Relaxed structures from a DFT study of these cases:
- N on O's site with added F near the interface of amorphous Al2O3 on amorphous InGaZnO4
- N on O's site near the interface of amorphous Al2O3 on amorphous InGaZnO4

They can include metastable forms and reference structures, such as a clean host or a free molecule. Learned potentials proposed many of the starting structures, and made any amorphous part.

A periodic cell (Al52Ga20In20NO157Zn20, charge +5), relaxed in HSE06:
270
Lattice="11 0 0 0 11 0 0 0 25.6374" pbc="T T T"
Ga 8.282 3.693 0.243
O 0.251 9.873 0.183
O 7.497 9.469 0.256
In 2.509 3.864 0.456
Zn 6.952 0.305 0.657
Zn 3.526 0.627 0.679
O 5.631 7.175 0.671
Ga 5.721 5.278 0.948
In 9.368 9.046 0.935
In 10.884 6.096 1.048
In 3.507 7.41 1.048
O 8.923 5.249 1.081
O 1.362 7.669 1.131
O 5.834 3.265 1.151
O 3.822 5.25 1.437
Zn 10.916 2.844 1.504
O 0.395 0.935 1.643
O 9.006 2.578 1.595
O 3.02 2.228 1.748
Zn 1.445 9.613 1.735
O 3.3 9.987 1.734
O 0.776 4.437 2.15
O 6.12 0.614 2.439
O 9.637 7.513 2.43
O 8.816 10.494 2.442
Ga 5.984 2.411 2.705
O 6.28 5.485 2.786
Ga 10.378 0.235 2.95
Zn 8.392 5.802 2.875
O 4.062 7.586 3.065
Zn 4.359 4.766 3.296
Ga 2.868 2.109 3.541
Zn 8.965 2.796 3.476
O 0.411 9.687 3.451
In 4.065 9.783 3.592
O 0.938 6.596 3.845
Ga 10.683 7.96 3.869
In 7.285 10.765 3.95
O 4.61 2.848 3.971
Ga 0.593 4.777 3.988
In 5.961 7.195 4.009
O 7.16 2.851 4.064
O 9.692 4.511 4.13
O 5.941 9.254 4.122
Zn 2.73 6.957 4.307
O 10.174 1.379 4.389
O 1.681 3.202 4.438
O 2.909 0.526 4.539
O 7.878 6.578 4.766
O 3.677 5.353 5.011
Zn 1.44 10.193 5.035
O 2.801 8.809 5.078
O 8.472 9.965 5.429
Ga 5.906 2.616 5.533
O 6.465 0.871 5.707
Zn 0.187 2.76 5.74
O 10.406 8.062 5.661
In 8.537 4.733 5.873
O 0.698 4.876 6.045
O 5.417 7.209 6.05
In 9.583 0.466 6.238
In 8.398 8.003 6.292
In 2.653 4.162 6.417
O 6.653 4.056 6.549
Zn 3.094 0.985 6.561
O 9.378 2.718 6.631
Zn 5.265 5.424 6.617
O 0.546 10.719 6.646
Zn 0.196 6.605 6.674
O 4.272 2.632 6.75
In 3.862 8.315 6.764
O 1.57 2.429 7.154
O 4.242 10.435 7.16
O 9.206 6.151 7.285
In 6.477 10.743 7.443
O 1.598 7.756 7.534
O 7.095 8.765 7.693
O 3.779 5.291 7.896
Ga 0.737 9.379 7.874
O 8.503 0.419 8.004
In 8.146 2.488 8.445
Ga 4.53 2.431 8.606
O 6.228 1.746 8.657
In 0.409 2.919 8.83
O 4.171 8.285 8.802
O 10.146 9.073 8.752
Ga 3.951 10.201 9.061
O 3.461 1.033 9.193
Zn 9.348 5.636 9.156
O 9.551 3.732 9.256
O 1.998 9.746 9.264
Zn 2.28 7.723 9.395
In 6.254 8.066 9.442
O 0.046 1.09 9.668
Ga 3.97 5.38 9.733
O 5.781 10.191 9.668
In 9.475 10.813 9.812
O 1.68 3.928 10.035
O 4.353 3.561 10.052
O 8.162 7.209 10.091
Zn 1.769 0.425 10.184
O 10.841 6.467 10.23
Ga 9.876 7.988 10.26
O 7.224 4.444 10.422
Zn 6.312 0.893 10.54
O 8.219 1.318 10.518
O 5.285 6.49 10.496
O 2.739 6.473 10.711
Ga 2.91 3.021 11.167
O 9.789 9.421 11.394
N 7.679 4.07 11.454
In 1.059 5.306 11.596
O 2.207 1.442 11.711
O 3.546 9.293 11.791
In 9.283 2.314 11.95
Zn 7.531 6.915 11.92
Ga 4.242 7.444 11.85
O 5.394 1.08 12.188
O 10.616 3.76 12.29
O 2.91 4.306 12.42
O 7.782 4.944 12.404
O 5.992 8.119 12.361
Zn 5.045 10.211 12.626
O 10.274 0.814 12.977
Ga 1.102 1.182 13.154
Ga 9.922 9.095 13.241
Ga 2.419 9.02 13.322
O 3.368 7.271 13.441
O 8.458 7.879 13.36
O 0.629 8.292 13.398
Ga 6.022 1.955 13.642
O 0.572 5.622 13.601
O 7.903 2.235 13.694
O 5.884 3.78 13.855
Zn 4.019 4.422 13.899
O 1.77 10.7 13.907
Al 0.008 4.031 14.087
Ga 6.824 8.433 14.059
Al 7.704 4.076 14.188
O 6.324 10.204 14.16
O 1.026 2.585 14.266
Al 0.659 6.997 14.639
O 9.569 9.923 14.817
O 9.394 3.905 14.87
In 9.369 0.987 14.957
O 7.439 5.622 15.05
O 3.282 9.199 15.059
O 5.359 1.475 15.335
Al 3.716 7.482 15.321
O 4.166 5.697 15.409
O 5.761 7.607 15.374
O 3.145 3.459 15.7
O 2.021 6.784 15.678
O 10.269 7.227 15.675
Al 2.124 10.402 15.684
Al 6.19 10.957 15.76
Al 5.843 5.766 15.937
Al 1.407 2.537 16.049
O 0.694 4.288 16.022
Al 8.694 6.491 16.047
Al 2.425 5.089 16.125
O 7.815 0.392 16.266
O 2.292 1.037 16.253
Al 9.932 8.937 16.297
O 0.635 9.611 16.337
O 10.565 1.93 16.423
Al 4.638 2.771 16.408
O 8.196 8.215 16.361
Al 9.814 3.603 16.705
O 5.809 4.095 16.72
O 5.583 9.752 16.862
Al 6.56 8.214 17.032
O 8.942 5.167 17.213
O 8.105 2.848 17.268
O 3.96 7.66 17.321
O 6.657 6.367 17.461
O 2.808 10.197 17.624
Al 7.294 4.364 17.664
Al 7.905 1.206 17.834
O 4.316 1.969 17.907
O 2.526 5.221 17.866
Al 4.229 9.294 17.88
O 1.567 2.605 18.012
Al 1.081 9.599 18.049
Al 2.667 1.083 18.117
Al 2.753 6.881 18.378
O 10.166 9.1 18.362
O 10.357 3.521 18.497
O 1.399 7.977 18.592
O 6.492 0.57 18.663
O 9.37 0.816 18.722
Al 10.928 1.8 18.661
Al 1.176 4.309 18.672
O 0.92 0.21 18.787
O 6.782 8.499 18.777
O 0.144 5.754 18.877
Al 9.481 5.066 19.223
Al 7.238 6.784 19.223
O 8.979 6.856 19.338
Al 10.725 7.436 19.258
O 7.491 4.759 19.371
Al 5.12 1.536 19.473
O 4.572 9.354 19.649
Al 9.488 10.282 19.59
Al 6.394 9.987 19.821
O 3.369 0.897 19.851
O 3.482 6.738 19.971
O 1.913 4.239 20.346
O 0.492 1.904 20.426
O 5.969 6.404 20.406
O 5.967 2.83 20.454
O 8.023 10.201 20.498
Al 1.002 0.182 20.69
Al 6.15 4.635 20.809
Al 4.861 7.78 20.765
O 2.108 9.766 20.832
O 5.582 0.376 20.89
O 9.791 4.708 20.933
Al 3.784 10.498 20.94
O 0.123 7.483 20.982
O 10.489 10.305 20.998
Al 2.964 5.48 21.086
Al 1.321 2.995 21.466
O 6.21 8.822 21.475
O 4.385 4.59 21.688
Al 1.685 8.167 21.744
Al 6.584 1.691 21.805
Al 0.065 5.785 21.797
O 3.616 8.231 22.017
Al 7.609 9.65 22.13
O 8.251 2.355 22.215
O 1.822 6.284 22.157
O 7.198 4.86 22.298
Al 8.876 4.191 22.368
O 0.988 0.447 22.51
O 2.687 2.44 22.507
O 0.448 3.976 22.604
O 3.88 10.936 22.75
Al 10.617 10.206 22.807
Al 4.128 3.359 22.927
O 7.026 0.133 23.032
O 9.072 9.072 22.962
O 5.585 2.376 23.139
O 9.784 5.92 23.076
O 0.78 8.842 23.244
Al 2.463 0.826 23.282
Al 4.137 7.939 23.642
Al 6.585 5.778 23.674
O 5.039 6.483 23.685
Al 9.264 7.448 23.71
Al 5.358 10.858 23.738
Al 8.66 1.668 23.807
O 9.985 0.51 24.143
O 9.319 3.514 24.186
O 7.579 7.175 24.21
Al 0.095 3.916 24.277
O 5.333 9.155 24.259
O 4.042 3.474 24.707
O 2.823 8.044 24.798
O 2.152 0.514 24.951
Al 5.698 2.63 25.009
O 6.687 4.606 25.043
Al 1.026 8.367 24.963
O 7.491 1.97 25.143
O 1.006 5.108 25.191
O 10.263 7.626 25.179
Al 6.501 8.21 25.186
O 5.193 0.814 25.26
O 0.61 2.558 25.286
Al 0.426 0.708 25.408

A periodic cell (Al52Ga20In20NO157Zn20, charge +4, net moment 1 μB), relaxed in HSE06:
270
Lattice="11 0 0 0 11 0 0 0 25.6374" pbc="T T T"
O 7.495 9.464 0.25
O 0.246 9.868 0.186
Ga 8.278 3.696 0.258
In 2.504 3.865 0.466
Zn 6.952 0.299 0.669
Zn 3.518 0.618 0.685
O 5.625 7.171 0.668
In 9.361 9.04 0.948
Ga 5.717 5.275 0.957
O 5.824 3.257 1.15
O 8.913 5.259 1.089
In 10.88 6.095 1.065
In 3.503 7.413 1.057
O 1.356 7.664 1.126
O 3.819 5.249 1.44
Zn 10.914 2.836 1.519
O 0.386 0.925 1.648
O 9.004 2.588 1.605
O 3.009 2.221 1.748
O 3.286 9.969 1.727
Zn 1.427 9.598 1.754
O 0.772 4.433 2.154
O 6.087 0.588 2.437
O 9.632 7.515 2.443
O 8.796 10.508 2.426
Ga 5.954 2.388 2.7
O 6.278 5.481 2.79
Zn 8.397 5.794 2.901
Ga 10.364 0.227 2.958
O 4.061 7.581 3.07
Zn 4.357 4.772 3.31
Ga 2.85 2.116 3.546
Zn 8.961 2.797 3.497
O 0.39 9.675 3.465
In 4.068 9.788 3.585
O 0.934 6.596 3.82
Ga 10.664 7.944 3.905
O 4.594 2.85 3.967
O 7.146 2.801 4.042
Ga 0.587 4.781 4
In 5.968 7.193 4.017
In 7.28 10.771 3.965
O 9.681 4.523 4.137
O 5.941 9.251 4.114
Zn 2.717 6.964 4.321
O 10.17 1.377 4.384
O 1.659 3.201 4.439
O 2.909 0.523 4.524
O 7.881 6.584 4.781
O 3.654 5.357 5.01
Zn 1.441 10.199 5.037
O 2.805 8.816 5.077
O 8.499 9.952 5.41
Ga 5.914 2.614 5.535
O 6.459 0.86 5.708
O 10.39 8.004 5.694
Zn 0.155 2.798 5.783
In 8.543 4.74 5.913
O 5.412 7.202 6.043
O 0.691 4.877 6.052
In 9.58 0.473 6.239
In 8.393 7.999 6.336
In 2.655 4.163 6.423
O 6.631 4.078 6.502
Zn 3.097 0.995 6.56
O 9.322 2.721 6.589
Zn 5.256 5.429 6.641
O 0.541 10.702 6.642
O 4.286 2.633 6.753
Zn 0.143 6.566 6.787
In 3.892 8.344 6.754
O 1.597 2.401 7.118
O 4.248 10.454 7.152
O 9.168 6.122 7.374
O 1.59 7.743 7.539
In 6.502 10.773 7.473
O 7.065 8.781 7.693
O 3.775 5.271 7.912
Ga 0.744 9.376 7.885
O 8.535 0.419 8.014
In 8.191 2.495 8.527
O 6.257 1.742 8.645
Ga 4.56 2.434 8.61
O 10.152 9.046 8.746
O 4.197 8.295 8.787
In 0.545 2.824 8.875
Ga 3.965 10.216 9.046
O 3.47 1.046 9.199
O 9.722 3.63 9.224
Zn 9.174 5.506 9.303
O 2.031 9.727 9.256
Zn 2.327 7.71 9.368
In 6.258 8.09 9.486
O 0.135 0.982 9.641
O 5.773 10.213 9.689
Ga 3.973 5.349 9.758
In 9.51 10.788 9.833
O 1.787 3.921 10.022
O 4.415 3.542 10.072
O 8.124 7.299 10.122
O 7.476 4.48 10.211
Ga 9.871 7.951 10.248
Zn 1.827 0.347 10.268
O 10.757 6.388 10.259
O 8.24 1.266 10.518
O 5.266 6.485 10.501
Zn 6.326 0.919 10.557
O 2.727 6.475 10.71
Ga 2.974 3.003 11.189
N 7.693 3.971 11.363
O 9.866 9.393 11.392
In 1.061 5.288 11.572
O 2.236 1.441 11.74
O 3.532 9.305 11.799
In 9.236 2.416 11.907
Zn 7.528 6.803 11.927
Ga 4.237 7.44 11.851
O 5.375 1.11 12.19
O 10.73 3.712 12.267
O 5.99 8.106 12.332
O 2.938 4.315 12.413
O 7.846 4.92 12.371
Zn 5.027 10.239 12.614
O 10.243 0.892 12.942
Ga 1.067 1.21 13.142
Ga 9.913 9.062 13.23
Ga 2.404 9.03 13.323
O 3.37 7.283 13.45
O 8.446 7.87 13.352
O 0.634 8.285 13.41
Ga 6.019 2.004 13.63
O 0.603 5.615 13.602
O 7.889 2.261 13.692
O 5.867 3.816 13.885
Zn 4.022 4.459 13.896
O 1.73 10.712 13.899
Ga 6.805 8.428 14.014
Al 0.024 4.026 14.059
Al 7.71 4.14 14.088
O 6.31 10.201 14.139
O 1.046 2.592 14.283
Al 0.667 6.987 14.637
O 9.405 3.929 14.836
O 9.576 9.941 14.787
In 9.347 1.016 14.912
O 7.442 5.64 15.042
O 3.262 9.214 15.062
O 5.356 1.485 15.323
Al 3.713 7.496 15.322
O 4.162 5.71 15.422
O 5.759 7.619 15.363
O 3.143 3.467 15.717
O 2.02 6.792 15.694
O 10.271 7.237 15.662
Al 2.099 10.418 15.669
Al 6.186 10.964 15.732
Al 5.848 5.767 15.924
Al 8.696 6.501 16.031
Al 1.406 2.544 16.056
O 0.695 4.294 16.05
Al 2.428 5.094 16.133
O 7.812 0.394 16.247
O 2.288 1.041 16.259
Al 9.927 8.952 16.265
O 0.622 9.627 16.344
O 10.556 1.934 16.412
Al 4.643 2.779 16.4
O 8.207 8.226 16.368
Al 9.819 3.616 16.677
O 5.802 4.107 16.732
O 5.582 9.768 16.852
Al 6.561 8.226 17.014
O 8.942 5.176 17.202
O 8.108 2.852 17.261
O 3.96 7.674 17.322
O 6.656 6.381 17.451
Al 7.299 4.366 17.649
O 2.802 10.205 17.636
Al 7.907 1.208 17.814
O 4.32 1.97 17.902
O 2.527 5.229 17.876
Al 4.229 9.309 17.873
O 1.564 2.605 18.019
Al 2.668 1.087 18.115
Al 1.074 9.606 18.052
Al 2.752 6.893 18.373
O 10.169 9.105 18.38
O 10.353 3.529 18.489
O 1.397 7.983 18.594
O 6.499 0.576 18.662
O 9.365 0.82 18.719
Al 10.921 1.807 18.654
Al 1.165 4.317 18.661
O 0.912 0.215 18.795
O 6.776 8.509 18.768
O 0.137 5.764 18.877
Al 9.476 5.071 19.214
Al 7.231 6.791 19.206
O 8.972 6.86 19.34
Al 10.717 7.447 19.255
O 7.488 4.762 19.36
Al 5.125 1.542 19.466
O 4.57 9.363 19.647
Al 9.487 10.289 19.591
Al 6.394 9.995 19.813
O 3.369 0.909 19.852
O 3.478 6.746 19.97
O 1.899 4.246 20.345
O 0.481 1.909 20.428
O 5.966 6.41 20.397
O 5.968 2.834 20.456
O 8.02 10.203 20.499
Al 0.994 0.189 20.691
Al 6.153 4.64 20.8
Al 4.858 7.786 20.76
O 2.106 9.775 20.837
O 5.581 0.382 20.886
O 9.786 4.711 20.927
Al 3.782 10.509 20.935
O 0.119 7.49 20.981
O 10.482 10.314 21.006
Al 2.958 5.484 21.078
Al 1.311 3.002 21.465
O 6.205 8.824 21.474
O 4.378 4.593 21.681
Al 1.681 8.172 21.743
Al 6.581 1.694 21.808
Al 0.058 5.791 21.79
O 3.611 8.229 22.018
Al 7.604 9.652 22.128
O 8.249 2.357 22.223
O 1.816 6.285 22.154
O 7.196 4.862 22.295
Al 8.878 4.197 22.368
O 0.984 0.452 22.514
O 2.68 2.446 22.507
O 0.434 3.975 22.608
O 3.877 10.943 22.748
Al 10.613 10.21 22.812
Al 4.123 3.366 22.926
O 7.014 0.132 23.03
O 9.065 9.074 22.965
O 5.582 2.384 23.139
O 9.776 5.925 23.068
O 0.776 8.844 23.247
Al 2.459 0.832 23.283
Al 4.131 7.931 23.642
Al 6.581 5.774 23.676
O 5.034 6.475 23.679
Al 9.258 7.45 23.713
Al 5.352 10.853 23.741
Al 8.663 1.679 23.817
O 9.981 0.512 24.147
O 9.315 3.518 24.194
O 7.572 7.172 24.208
Al 0.092 3.913 24.284
O 5.326 9.149 24.259
O 4.034 3.474 24.706
O 2.818 8.036 24.798
O 2.148 0.513 24.951
Al 5.692 2.627 25.012
O 6.684 4.605 25.048
Al 1.021 8.363 24.968
O 7.488 1.967 25.149
O 0.999 5.107 25.197
O 10.256 7.623 25.182
Al 6.496 8.207 25.187
O 5.186 0.81 25.26
O 0.604 2.553 25.292
Al 0.423 0.704 25.417

A periodic cell (Al52FGa20In20NO157Zn20, charge +6), relaxed in HSE06:
271
Lattice="11 0 0 0 11 0 0 0 25.6374" pbc="T T T"
Ga 8.212 3.606 0.115
O 0.262 9.739 0.189
O 7.497 9.383 0.299
In 2.477 3.786 0.469
Zn 3.469 0.52 0.648
Zn 6.907 0.206 0.686
O 5.619 7.122 0.66
In 10.892 5.945 0.837
Ga 5.701 5.211 0.878
In 9.38 8.903 0.938
O 8.977 5.076 0.956
O 5.846 3.211 1.144
In 3.522 7.339 1.074
O 1.379 7.499 1.103
Zn 10.636 2.663 1.432
O 3.836 5.178 1.467
O 0.123 0.788 1.636
O 2.998 2.126 1.674
Zn 1.473 9.441 1.711
O 3.324 9.886 1.735
O 8.646 2.581 1.796
O 0.741 4.209 1.926
O 9.795 7.251 2.305
O 6.48 0.673 2.545
Ga 6.652 2.51 2.603
O 8.911 10.082 2.648
O 6.396 5.457 2.677
Zn 8.495 5.642 2.758
O 4.155 7.566 3.097
Ga 10.476 10.878 3.081
Zn 4.573 4.677 3.285
Ga 3.273 2.137 3.436
O 0.619 9.407 3.497
Zn 9.273 2.675 3.684
Ga 0.796 4.554 3.712
Ga 10.868 7.638 3.717
In 3.861 9.735 3.681
O 4.976 2.803 3.85
O 1.212 6.329 3.923
In 6.12 7.169 3.873
O 9.982 4.458 4.116
In 7.374 10.624 4.079
O 7.463 3.149 4.181
O 1.976 3.253 4.329
O 10.348 1.196 4.397
O 5.81 9.279 4.401
O 2.993 0.621 4.492
Zn 2.964 6.87 4.484
O 8.109 6.57 4.584
O 3.963 5.284 5.057
Zn 1.145 1.372 5.235
O 3.029 8.674 5.332
Ga 6.177 2.642 5.488
O 10.543 7.804 5.504
O 8.672 9.938 5.538
Zn 1.133 9.071 5.718
O 7.011 1.01 5.833
In 8.757 4.791 5.772
O 5.912 6.991 5.959
In 8.473 7.982 6.239
In 2.792 4.066 6.275
In 9.512 0.632 6.409
Zn 3.49 1.042 6.499
In 4.873 8.652 6.479
O 0.482 10.755 6.487
O 4.613 2.669 6.588
Zn 5.457 5.315 6.625
O 9.616 2.83 6.729
O 7.001 4.025 6.701
O 1.901 2.209 6.829
O 1.002 4.85 6.987
Zn 0.261 6.6 6.965
O 4.643 10.643 7.076
O 9.214 6.215 7.325
O 6.987 8.896 7.533
O 1.145 8.214 7.613
In 6.688 0.021 7.727
In 0.386 3.082 8.046
O 4.182 4.785 7.973
Ga 0.638 10.028 8.226
O 8.564 0.774 8.314
In 8.077 2.879 8.263
O 4.257 8.388 8.472
Ga 4.616 2.81 8.555
O 6.286 2.033 8.878
Ga 3.991 10.345 8.897
O 0.22 0.955 8.973
O 3.619 1.257 8.954
Zn 2.403 7.859 9.008
O 10.034 9.46 8.969
Zn 9.447 5.816 9.239
O 9.636 3.832 9.303
O 2.189 9.988 9.31
In 6.266 8.238 9.401
Ga 4.015 5.456 9.723
O 5.724 10.315 9.661
Zn 1.918 0.945 9.92
O 1.358 3.358 9.963
O 2.488 6.347 10.137
O 8.101 7.474 10.148
In 9.702 0.173 10.25
O 4.331 3.676 10.226
O 7.209 4.757 10.255
Ga 9.843 8.234 10.328
O 5.169 6.735 10.448
O 10.727 6.664 10.434
Zn 6.121 1.079 10.621
F 7.859 0.318 11.105
In 10.585 3.228 11.085
Ga 2.836 3.147 11.158
O 7.859 3.026 11.343
N 7.581 4.211 11.275
O 10.034 9.52 11.61
O 2.404 1.468 11.721
O 10.533 1.342 11.854
Ga 4.322 7.636 11.869
O 3.636 9.419 11.924
In 1.323 5.988 11.952
Zn 7.544 6.985 11.957
O 5.29 1.22 12.304
O 7.757 4.936 12.331
O 2.768 4.446 12.377
O 10.75 4.632 12.476
O 5.958 7.897 12.638
O 2.838 7.188 12.827
Zn 4.951 10.416 12.83
Ga 1.075 1.198 12.959
Ga 2.26 8.988 13.198
Ga 9.885 9.009 13.348
O 8.421 7.883 13.445
O 0.516 8.097 13.556
Ga 5.952 2.048 13.75
O 5.805 3.882 13.839
Zn 3.919 4.431 13.848
O 1.471 10.63 13.786
O 7.766 2.261 14.024
O 0.752 2.517 14.186
Al 7.683 4.096 14.175
Al 0.023 4.172 14.217
Ga 6.815 8.443 14.226
O 1.147 5.551 14.349
O 6.239 10.203 14.27
O 9.521 10.069 14.792
O 9.367 4.034 14.866
O 3.122 9.115 14.919
O 7.336 5.648 15.032
Al 0.64 7.107 15.039
In 9.076 1.071 15.062
O 3.99 5.813 15.292
O 5.228 1.5 15.399
O 5.594 7.631 15.464
O 3.003 3.466 15.603
Al 1.955 10.355 15.572
Al 3.672 7.584 15.664
O 10.101 7.258 15.845
Al 5.713 5.76 15.86
Al 6.052 10.986 15.851
Al 1.242 2.446 16.018
Al 2.226 5.118 15.981
O 1.987 7.008 16.138
O 2.178 0.974 16.155
O 0.535 4.144 16.208
Al 8.498 6.502 16.153
O 7.98 8.308 16.237
Al 9.737 9.018 16.331
O 0.527 9.525 16.276
O 7.687 0.284 16.409
O 10.417 1.87 16.415
Al 4.461 2.804 16.419
Al 9.736 3.587 16.714
O 5.638 4.142 16.716
O 5.409 9.774 16.918
Al 6.393 8.231 17.073
O 8.835 5.115 17.232
O 7.961 2.808 17.256
O 6.658 6.374 17.401
O 3.981 7.676 17.475
Al 7.167 4.337 17.641
O 2.684 10.148 17.572
O 2.466 5.136 17.774
Al 7.78 1.194 17.917
O 4.175 1.95 17.903
O 1.454 2.494 17.987
Al 4.113 9.335 18
Al 0.957 9.553 17.999
Al 2.55 1.018 18.088
Al 2.591 6.821 18.295
O 10.016 9.106 18.291
O 10.248 3.456 18.512
Al 1.104 4.245 18.571
O 1.279 7.972 18.625
O 6.359 0.544 18.719
Al 10.827 1.752 18.693
O 0.808 0.139 18.768
O 9.258 0.807 18.775
O 0.075 5.703 18.824
O 6.699 8.481 18.799
Al 9.401 5.012 19.19
Al 7.154 6.747 19.215
Al 10.641 7.375 19.248
O 7.364 4.737 19.348
O 8.899 6.819 19.295
Al 4.984 1.505 19.477
Al 9.395 10.249 19.588
O 4.492 9.337 19.72
O 3.278 0.816 19.835
O 3.35 6.697 19.921
Al 6.307 9.956 19.876
O 1.851 4.156 20.268
O 0.428 1.816 20.425
O 5.851 2.801 20.429
O 5.866 6.374 20.384
O 7.943 10.172 20.52
Al 0.929 0.098 20.68
Al 6.055 4.604 20.784
Al 4.753 7.725 20.752
O 2.047 9.7 20.84
O 5.49 0.351 20.949
O 9.688 4.66 20.898
Al 2.877 5.41 21.024
O 0.032 7.406 20.97
O 10.423 10.21 20.974
Al 3.697 10.457 20.989
Al 1.279 2.93 21.414
O 6.134 8.777 21.489
O 4.3 4.54 21.679
Al 1.621 8.072 21.711
Al 6.49 1.685 21.757
Al 10.983 5.699 21.771
O 3.542 8.147 22.023
O 1.739 6.191 22.114
Al 7.556 9.571 22.138
O 8.161 2.264 22.165
Al 8.805 4.093 22.338
O 7.125 4.792 22.255
O 0.916 0.363 22.505
O 2.621 2.378 22.503
O 0.356 3.874 22.533
Al 10.564 10.101 22.785
O 3.804 10.871 22.793
Al 4.062 3.306 22.929
O 9.024 8.973 22.925
O 7.043 0.075 23.081
O 5.509 2.279 23.141
O 9.72 5.831 23.054
O 0.745 8.753 23.218
Al 2.375 0.768 23.292
Al 6.546 5.732 23.628
Al 4.115 7.902 23.637
Al 8.492 1.419 23.716
O 5.006 6.44 23.686
Al 9.229 7.363 23.671
Al 5.325 10.826 23.731
O 9.885 0.343 24.119
O 9.241 3.433 24.108
Al 0.026 3.749 24.207
O 7.549 7.111 24.197
O 5.334 9.115 24.239
O 4.005 3.404 24.713
O 2.827 8.022 24.814
Al 1.03 8.284 24.922
O 2.063 0.462 24.962
Al 5.642 2.549 25.025
O 6.641 4.544 24.978
O 1.029 4.94 25.043
O 7.456 1.881 25.127
O 10.259 7.539 25.12
Al 6.487 8.158 25.172
O 5.173 0.728 25.291
O 0.397 2.403 25.279
Al 0.318 0.573 25.41
